DFT results

Sc2MnRu2Sn (P-3m1) by DFT (r2SCAN) -> net magnetic moment 0.49 μB/atom
germanium oxide (GeO2) (P21/c) by DD-r²SCANH -> calculated smallest direct gap 8.045 eV; vs lab value: GeO2 (rutile, P42/mnm): band gap 4.68 eV
Al5PAsSb3 (Imm2) by DFT (PBEsol) -> hole mass (harmonic mean over directions) 0.216 m_e, shear modulus (Hill average) 32.77 GPa, Young's modulus (Hill average) 83.65 GPa, Poisson's ratio (Hill average) 0.276, Vickers hardness (empirical estimate) 4.949 GPa
Ti2CO (R3m) by revTPSS -> formation energy -1.82 eV/atom
LiAg2SbS4 (I-4), under uniaxial strain of +1% in the [110] direction by DFT (r2SCAN) (remark: without LO-TO splitting) -> highest zone-center phonon frequency 364 cm-1
AgHg2GaSe4 (I-42m) by vdW-DF3-opt1 -> volume 26.9 Å³/atom
BaCu2GeS3Se (P1), ε_biax = -1% in the (100) plane by DFT (PBEsol) -> volume 21.9 Å³/atom
ScRh2Cu (P4/mmm) by PET-OMat-S (machine-learned potential) -> formation energy -0.51 eV/atom
MgBi2O6 (C2/m) by DFT (PBEsol) -> lowest optical phonon at the zone centre (negative if imaginary) -103.3 cm⁻¹
B2 rhodium aluminide (Pm-3m), ε_biax = -3% in the (110) plane by r²SCAN+rVV10 -> volume 12.7 Å³/atom
SrPtTe (I41md) by DFT (r2SCAN) -> density 8.424 g/cm³, mean distance to the nearest neighbour 2.892 Å, lattice constant a 4.499 Å, mean distance from the Sr site to its 12 nearest neighbours 3.462 Å
LaPdMnGe2 (I-4m2) by WC -> density of states within about 0.2 eV of the Fermi level 0.514 states/eV per atom, spin polarisation near the Fermi level -1.09 %, largest spin moment on one atom 3.233 μB
RbCsPdC2 (P3m1) by TASK -> mean electron effective mass 0.53 m_e
NiCuZnAl (F-43m) by DFT (PBEsol) (remark: without LO-TO splitting) -> highest zone-center phonon frequency 299 cm-1
ZrMoSe3Te (P3m1), external pressure of 2 GPa by r²SCAN+rVV10 -> change in volume -4.737 %
scheelite LuNbO4 (I41/a) by SevenNet-l3i5 (machine-learned potential) -> volume 12.2 Å³/atom